{"formula": "Y2Pt3Si", "sg": "Pc, monoclinic", "xc": "r2SCAN", "net magnetic moment μ [μB per atom]": 0.00}